Calculated properties

| Compound | Space group | Case | Functional | Remark | Result |
|---|---|---|---|---|---|
| amorphous 1:1:2 indium-gallium-zinc oxide | - | Zn atom (bonded to 3 O; to 4 O without the defect; 1.72 Å from the defect) (the lower in coupling of 2 such) at an O vacancy (charge 0; the missing O was bonded to 1 Ga and 3 Zn; nearest metals Ga at 1.4 Å, Zn at 1.7 Å, Zn at 1.7 Å, Zn at 2.3 Å and Zn at 3.3 Å) | HSE06 on r²SCAN geometries | such values missed their lab check; a learned potential made the glass | quadrupole coupling C_Q of ⁶⁷Zn 9.9 MHz |
| ferroelectric orthorhombic hafnium dioxide | - | W_Hf defect, charge 0, spin 1, about C1 symmetry, nucleus: Hf with 7 O at 2.04 to 2.24 Å, 3.43 Å from the atom with the most spin | DFT-HSE06 | hardly checked against measurements for such a metal; the electron may be partly the host's own; the isotropic part lacks core polarization | isotropic ¹⁷⁷Hf hyperfine coupling a 10.6 MHz; axial ¹⁷⁷Hf hyperfine coupling b (A∥ = a + 2b) 0.28 MHz |
| aqueous [Ga(C2H3N3)2(OH)(H2O)3]²⁺ | - | octahedral, singlet, ligand bound by 2 ring N, protonated at ring N ×2; ligand, in any protonation state: 1,2,4-triazole | B3LYP-D4/C-PCM with no outer waters | - | highest harmonic wavenumber 3814 cm-1 |
| β-Ga2O3 | C2/m | Ca on Ga's site next to a vacancy of Ga, on the Ga site with 4 O neighbours at a mean 1.84 Å and the Ga site with 6 O neighbours at a mean 2.00 Å, net spin 1 μB at charge +1 and 2 μB at charge 0 | DFT-HSE06 | the same atoms are lower as another defect; the spin is unsure; may be a broken-symmetry spin state; such energies were too low in their lab check | vertical emission energy if radiative (electron capture at charge +1) 1.83 eV |
| hexagonal gallium mononitride | - | Mo_Ga defect, charge +2, spin 1/2, about Cs symmetry, nucleus: Ga with 4 N at 1.91 to 2.02 Å, 3.25 Å from the atom with the most spin, mean of 2 alike | DFT-HSE06 | - | quadrupole coupling eQVzz/h of ⁶⁹Ga 27.3 MHz; field-gradient asymmetry η 0.26; net spin on the atom (in its Voronoi cell) 0.009 electrons; net s spin on the atom (in its PAW sphere) 0.003 electrons; net p spin on the atom (in its PAW sphere) 0.007 electrons; net d spin on the atom (in its PAW sphere) 0.001 electrons |
| polar orthorhombic (Pca21) HfO2 with Mg on 3.12% of the cation sites and Mo on 3.12% of the cation sites | - | fully relaxed Hf30MgMoO64 supercell, one special quasi-random structure | DFT-HSE06 | not checked against measurements | mean optical permittivity 4.48 |
| α-cristobalite SiO2(101) with 4.9 single silanols per nm² | - | band of the O-H stretch of weakly hydrogen-bonded OH bonded to Si (one mode per cell) at the reacting site after the step O-H* + Si(nPr)(OMe)3 → O-Si(OMe)3* + C3H8, 1.6 nm² cell | DFT-PBEsol | such values missed their lab check in r2SCAN+rVV10; the product may have lower forms | harmonic wavenumber 3547 cm-1 |
| magnesium monoxide | Fm-3m, no. 225 | Rh_Mg defect, total spin moment of 0 μB in the +1 charge state and 1 μB in the 0 charge state | DD-r²SCAN | from an extrapolated curve; such barriers missed their lab check, and real ones can be far lower | classical capture barrier from the configuration-coordinate curves (electron capture at charge +1) 0.86 eV |
| one Au atom dissolved in the fluorosilicate dielectric (SiOF) with 7% F | - | charge state q = 0, arithmetic mean over cells | DD-PBE0 on r²SCAN geometries | not checked against measurements; the glass is a bond-switching model | barrier to migrate 10 Å from its lowest site 0.98 eV |
| calcium difluoride | Fm-3m, no. 225 | F_i-F_i, global-minimum configuration found for each charge state | HSEsol | the spin is unsure; not checked against measurements | transition level above valence band (+1/0) 1.01 eV; pressure coefficient of the transition level's height above the valence band (+1/0) -23 meV/GPa; pressure coefficient of the transition level's depth below the conduction band (+1/0) 92 meV/GPa |
| beryllium and silicon co-doped GaN, hexagonal BN-like polymorph with planarity enforced, 16.7% and 16.7% of cation sites respectively | - | fully relaxed Ga32Be8Si8N48 supercell, one special quasi-random structure | DFT-PBEsol | not checked against measurements | energy relative to the wurtzite phase 459.4 meV per formula unit |
| an extra Sn atom in amorphous Zr2Al2O7 | - | charge +3, Fermi level at mid-gap, mean over cells' lowest sites | PBEsol on r²SCAN geometries | not checked against measurements; a learned potential made the glass | solution energy (against bulk Sn) 1.80 eV; solution energy (against a free Sn atom) -1.76 eV |